DFT results

[HSE06 on r2SCAN geometries] low-density amorphous InGaZnO4 (5.53 g/cm³), Zn atom (bonded to 4 O; 2.68 Å from the defect) at an O vacancy holding two H (charge +2; as one H on metal and a hydroxyl; the missing O was bonded to 2 In and 1 Zn; nearest metals In at 2.1 Å, In at 2.1 Å, Zn at 2.6 Å, Zn at 3.6 Å and Zn at 3.6 Å) (remark: such values missed their lab check; a learned potential made the glass): ⁶⁷Zn quadrupole coupling C_Q (eQV_zz/h) = 27.5 MHz
[HSE06 on r2SCAN geometries] amorphous In-Zn oxide (In:Zn = 1:3), Zn atom (bonded to 4 O; 3.06 Å from the defect) at interstitial H (charge -1; as H on metal; nearest metals Zn at 1.6 Å, Zn at 1.7 Å, In at 2.7 Å, Zn at 2.7 Å and In at 2.8 Å) (remark: such values missed their lab check; a learned potential made the glass; usually not the lowest form at this charge): ⁶⁷Zn quadrupole coupling C_Q (eQV_zz/h) = 13.4 MHz
[r²SCAN] a-In-Zn-O (cation ratio In:Zn = 1:1), Zn atom (bonded to 4 O; 3.47 Å from the defect) at an O vacancy holding one H (charge +1; as H on metal; the missing O was bonded to 3 In and 1 Zn; nearest metals In at 2.0 Å, In at 2.3 Å, In at 2.5 Å, Zn at 2.6 Å and Zn at 2.6 Å) (remark: such values missed their lab check; a learned potential made the glass): ⁶⁷Zn quadrupole coupling C_Q (eQV_zz/h) = 21.8 MHz, electric field gradient asymmetry parameter = 0.48
[HSE06 on r2SCAN geometries] a-In-Zn-O (cation ratio In:Zn = 1:5), Zn atom (bonded to 4 O; 3.59 Å from the defect) at interstitial H (charge -1; as a hydroxyl; nearest metals Zn at 2.4 Å, Zn at 2.5 Å, In at 2.6 Å, Zn at 2.7 Å and In at 2.9 Å) (remark: such values missed their lab check; a learned potential made the glass; it may ionize in a larger cell; metals trap two of the electrons, and in HSE06 such forms are almost never as stable as charge +1): ⁶⁷Zn quadrupole coupling C_Q (eQV_zz/h) = 19.5 MHz